Calculated properties

compound	system	functional	remark	result
NH3 adsorbed on GaN(0001), with H on three in four of the top Ga atoms	coverage 0.95 per nm², intact	ωB97M-V//r2SCAN+rVV10	not checked against measurements; the slab has an unscreened polarization field	adsorption energy E_ads (negative = exothermic) -2.02 eV
conversion of adsorbed CH3C and adsorbed oxygen into adsorbed CH2C and adsorbed OH on Cu(111)	-	optB88-vdW//rev-vdW-DF2	not checked against measurements	reaction energy with each species adsorbed separately -0.27 eV